We ran MPB, on r2SCAN with the gap of HSE06 on ZrOS (space group P213) and found that its least pitch of two waveguides at 532 nm is 552 nm.

We ran DFT (r2SCAN) on the IrZnGa(110) surface (space group Fdd2) and found that its work function is 4.8 eV.

We ran r2SCAN+rVV10 on LiHgAsS4 (space group I-4) and found that its density is 4.40 g/cm³, its energy above competing phases is 54 meV/atom and its cohesive energy is 2.96 eV/atom.

We ran DD-r2SCANH with spin-orbit coupling on Na2CdBr4 (space group Cmmm) and found that its calculated band gap is 5.9 eV.

We ran DFT (r2SCAN) on the (001) surface of NbO2 (space group I41/amd) and found that its work function is 3.3 eV.

When Cs2MgCl4 (space group Fd-3m) is calculated with DFT (r2SCAN), the calculated band gap is 4.9 eV.

When SrCN2 (space group Pnnm) is calculated with r2SCAN+rVV10, the density is 3.19 g/cm³, the energy above competing phases is -394 meV/atom and the cohesive energy is 5.82 eV/atom.

When Y3GeS2 (space group P3112) is calculated with DFT (r2SCAN), the bulk modulus is 85 GPa.